Simulation summary

Within r2SCANh, MgSiAs2 (Pna21) is found to have a static dielectric constant of 10.2.
SrB2O4 (Pbcn) was studied in r2SCAN, where its static dielectric constant equals 6.3.
Within r2SCAN, Zn4Si10O23F2 (P1) is found to have a static dielectric constant of 4.4.
Within HSE06, Nb3TiHf2O9N3 (P21) is found to have a static dielectric constant of 30.8.
Within r2SCAN, Li2Si2O5 (P21/c) is found to have a static dielectric constant of 5.6.
Sn3GeS4 (R3) was studied in r2SCANh, where its static dielectric constant equals 22.7.
Within r2SCAN, TiHfLa2O7 (Ima2) is found to have a static dielectric constant of 37.3.
InSb2S4Cl (C2/m) was studied in r2SCAN+rVV10, where its static dielectric constant equals 16.0.
Within r2SCAN, brownmillerite Al2Ca2O5 is found to have a static dielectric constant of 11.6.
AsTeI (R3m) was studied in HSE06+D3, where its static dielectric constant equals 37.7.
Cs4OF2 (Cmmm) was studied in r2SCAN+rVV10, where its static dielectric constant equals 8.4.
Al7ScP8 (P-4m2) was studied in r2SCANh, where its static dielectric constant equals 9.7.
Within r2SCAN, Li4O3 (P-6m2) is found to have a static dielectric constant of 22.9.
Within r2SCANh, Sn5CdRh4NbSc4Li5 (I-4) is found to have a static dielectric constant of 35.2.
Pa3AgN4S2 (R3m) was studied in HSE06, where its static dielectric constant equals 24.0.
HfPr2As2F4 (P-3m1) was studied in r2SCAN, where its static dielectric constant equals 32.0.